Computed values

* the aqueous oxidation of the Ge-H bond of Ge(GeH3)3-H (a cluster model of germanium) by HO2⁻, 3 further explicit waters, etchant at 1 mol/L, one-step oxidation: r2SCAN-D4/SMD//B3LYP-D4 (remark: this method missed its lab check) free energy of the pre-reaction complex with respect to the isolated reactants at 25 °C 15.7 kJ mol⁻¹, ΔG‡ relative to separated reactants (Ge-O and H-O forming, Ge-H and O-O breaking, 25 °C) 68.6 kJ mol⁻¹, Gibbs free energy of the product complex relative to the separated reactants at 25 °C -334.6 kJ mol⁻¹
* gaseous Zn2Cl4 in the saturated vapor over solid ZnCl2, layered, space group P42/nmc, Z = 2 per primitive cell: PBE0-D4//rev-vdW-DF2 (remark: the same calculation in rev-vdW-DF2 missed its lab check on differences between like compounds; melting and decomposition are ignored) equilibrium mole fraction at the temperature corresponding to a vapor pressure of 1 mmHg 0.0077
* AlHf (Cmcm, no. 63), off-center substitutional N at the Al site: RPBE (remark: not checked against measurements) formation energy relative to the most stable N site in the extreme Hf-rich limit, where a native defect has zero formation energy 1.11 eV, formation energy relative to the most stable N site in the extreme Al-rich limit, where a native defect has zero formation energy 2.28 eV, formation energy above that of the most favorable N site, for chemical potentials at the middle of their allowed range 1.69 eV
* the aqueous oxidation of the Si-H bond of Si(SiH3)3-H (a cluster model of silicon) by H2O2 with H3O⁺, 3 further explicit waters, etchant at 1 mol/L, its parts already together, one-step oxidation: PBE0-D3(BJ)/SMD//B3LYP-D4 (remark: this method missed its lab check) Δ‡G at 25 °C (greatest increase from the reactants or any preceding local minimum) 115.2 kJ mol⁻¹, log10 of the per-bond transition state theory rate in s⁻¹ at 25 °C with 1 M preformed etchant complex -7.4
* gaseous LaCl2I, name: dichloroiodolanthanum: ωB97M-V without VV10//ωB97X-D3(BJ) μ 1.13 D
* O interstitial defect in amorphous InGaZnO4, cooling rate = 3 K/ps: HSE06 (remark: a learned potential made the glass; not checked against measurements, and a related check on crystals missed) spread (1σ) of the 0/-2 defect transition level over sites 0.18 eV, standard deviation over sites of the (0/-2) transition level above the valence band maximum 0.15 eV
* an isolated pair of neutral Te and Ta atoms, lowest electronic state found, relative to the separate atoms: scalar-relativistic LDA (remark: not checked against measurements; lacks spin-orbit coupling, which matters here) pair potential V(r) at r = 1.1 Å 187.1 eV, pair potential V(r) at r = 1.2 Å 122.7 eV, pair potential V(r) at r = 1.3 Å 80.40 eV, pair potential V(r) at r = 1.4 Å 53.06 eV, pair potential V(r) at r = 1.5 Å 33.91 eV, pair potential V(r) at r = 1.6 Å 20.88 eV
* splitting of chemisorbed CH3CH(CH3)NCHCH3 into adsorbed CH3CH(CH3)NCCH3 and a hydrogen adatom on Al-terminated θ-CuAl2(001): harmonic transition-state theory on rev-vdW-DF2 (remark: this method missed its lab check on barriers) 200 °C forward rate constant, log10(k/s⁻¹) 3.1, 300 °C forward rate constant, log10(k/s⁻¹) 5.0, 400 °C forward rate constant, log10(k/s⁻¹) 6.3, base-10 logarithm of the per-site reverse rate constant in s⁻¹ at 300 °C and unit coverages 9.9, log10 of the reaction probability per incident gas molecule at 300 °C 0.0